Formula & Symmetry & Functional & Lowest optical phonon at the zone centre (negative if imaginary) [cm⁻¹] \\
\hline
Co2Pd2Cu & I4mm, No. 107 & GGA-PBEsol & 106.5 \\